First-principles data

transition-state theory on r2SCAN+rVV10 gives the reaction O-H* + Ru(chd)(CO)3 → O-Ru(CO)3(chd·H)* (Ru(chd)(CO)3 = tricarbonyl(1,3-cyclohexadiene)ruthenium) at a full inhibitor layer of butylphosphonic acid (bound by BuPO3H2 + OH* → PC4H10O3* + H2O; 3.4 per nm²) on amorphous SiO2 with 4.1 OH per nm² (1.45 nm² cell, gas at 10 Pa) (remark: not checked against measurements; from a constrained structure, not a true saddle; one patch of a glass that a learned potential made; the slab has a lower form; with estimated vibrations) a log10 of the prefactor of the reaction from the adsorbed state in s⁻¹ (250 °C) of 12.5 and a log10 of the rate constant of the reaction from the adsorbed state in s⁻¹ (250 °C) of -36.6.
transition-state theory on r2SCAN+rVV10 predicts that the reaction Hf(NMe2)4 → Hf(NMe2)3* + NMe2* (Hf(NMe2)4 = tetrakis(dimethylamido)hafnium) at a full inhibitor layer of iodoethane (bound by EtI → C2H4* + I* + ½ H2; 2.5 per nm²), less one molecule per cell, on clean Ru(0001) (1.57 nm² periodic slab, gas held at 10 Pa) (remark: not checked against measurements; the inhibitors move aside, over an unknown barrier; with estimated vibrations) has a log10 of the prefactor of the reaction from the adsorbed state in s⁻¹ (250 °C) of 13.1 and a log10 of the rate constant of the reaction from the adsorbed state in s⁻¹ (250 °C) of 7.2.
transition-state theory on r2SCAN+rVV10 gives the reaction [C2H2N3]* + MoO2Cl2 → Cl* + [C2H2N3]MoO2Cl at a full inhibitor layer of 1,2,4-triazole (bound by triazole + NH2* → C2H2N3* + NH3; 3.4 per nm²), less one molecule per cell, on amorphous Si3N4 with 4.3 NH2 and 4.3 NH per nm² (1.16 nm² cell, gas at 10 Pa) (remark: not checked against measurements; its edge-sharing tetrahedra may be unusually reactive; one patch of a glass that a learned potential made; the slab has a lower form; with estimated vibrations) a log10 of the prefactor of the reaction from the adsorbed state in s⁻¹ (400 °C) of 13.2 and a log10 of the rate constant of the reaction from the adsorbed state in s⁻¹ (400 °C) of -8.4.
transition-state theory on r2SCAN+rVV10 predicts that the reaction [C6H17N2Si]* + Mo(CO)6 → [C6H17N2Si]Mo(CO)5* + CO at a full inhibitor layer of bis(dimethylamino)dimethylsilane (bound by SiMe2(NMe2)2 → SiC6H17N2* + ½ H2; 2.0 per nm²) on clean Mo(110) (1.54 nm² periodic slab, gas held at 10 Pa) (remark: not checked against measurements; an unconfirmed saddle; other bonds change too; with estimated vibrations) has a log10 of the prefactor of the reaction from the adsorbed state in s⁻¹ (250 °C) of 10.4 and a log10 of the rate constant of the reaction from the adsorbed state in s⁻¹ (250 °C) of -8.7.
transition-state theory on r2SCAN+rVV10 predicts that the reaction GaCl3 → GaCl2* + Cl* on amorphous Al2O3 film surface with an areal OH density of 7.2/nm² (1.11 nm² periodic slab, gas held at 10 Pa) (remark: this method missed its lab check on sticking probabilities; a higher saddle may lie on the way; includes a surface proton's move; one patch of a glass that a learned potential made; other bonds change too; the slab has a lower form) has a log10 of the prefactor of the reaction from the adsorbed state in s⁻¹ (250 °C) of 11.8 and a log10 of the rate constant of the reaction from the adsorbed state in s⁻¹ (250 °C) of 7.6.
transition-state theory on r2SCAN+rVV10 predicts that the reaction O-H* + Ru(tmm)(CO)3 → O-Ru(CO)3(tmm·H)* (Ru(tmm)(CO)3 = tricarbonyl(trimethylenemethane)ruthenium) at a full inhibitor layer of ethanol (bound by EtOH + OH* → C2H5O* + H2O; 5.9 per nm²) on amorphous HfO2 film surface with an areal OH density of 6.7/nm² (1.19 nm² periodic slab, gas held at 10 Pa) (remark: not checked against measurements; a higher saddle may lie on the way; a surface atom is drawn up, over an unknown barrier; an unconfirmed saddle; one patch of a glass that a learned potential made; with estimated vibrations) has a log10 of the prefactor of the reaction from the adsorbed state in s⁻¹ (250 °C) of 11.9.
transition-state theory on r2SCAN+rVV10 gives the reaction SiMe2(NMe2)2 → SiMe2(NMe2)* + NMe2* (SiMe2(NMe2)2 = bis(dimethylamino)dimethylsilane) on clean Cu(111) (0.88 nm² periodic slab, gas held at 10 Pa) (remark: this method missed its lab check on sticking probabilities; a lower path may exist; crowded by its periodic images; with estimated vibrations) a log10 of the prefactor of the reaction from the adsorbed state in s⁻¹ (250 °C) of 12.0 and a log10 of the rate constant of the reaction from the adsorbed state in s⁻¹ (250 °C) of -1.0.
transition-state theory on r2SCAN+rVV10 gives the reaction SiMe2(NMe2)2 → C6H17N2Si* + H* (by C-H scission, with the H going to the surface's N; SiMe2(NMe2)2 = bis(dimethylamino)dimethylsilane) on bare TiN(100) (1.16 nm² cell, gas at 10 Pa) (remark: this method missed its lab check on sticking probabilities; with estimated vibrations) a log10 of the prefactor of the reaction from the adsorbed state in s⁻¹ (250 °C) of 11.1 and a log10 of the rate constant of the reaction from the adsorbed state in s⁻¹ (250 °C) of -0.6.
transition-state theory on r2SCAN+rVV10 gives the reaction [C2H5O]* + Hf(NEtMe)4 → NEtMe* + [C2H5O]Hf(NEtMe)3 (Hf(NEtMe)4 = tetrakis(ethylmethylamido)hafnium) at a full inhibitor layer of ethanol (bound by EtOH → C2H5O* + ½ H2; 6.7 per nm²), less one molecule per cell, on clean W(110) (1.48 nm² periodic slab, gas held at 10 Pa) (remark: not checked against measurements; an inhibitor lifts off the surface, over an unknown barrier; from a constrained structure, not a true saddle; the reference layer relaxed to a lower form; with estimated vibrations) a log10 of the prefactor of the reaction from the adsorbed state in s⁻¹ (250 °C) of 9.4 and a log10 of the rate constant of the reaction from the adsorbed state in s⁻¹ (250 °C) of -21.0.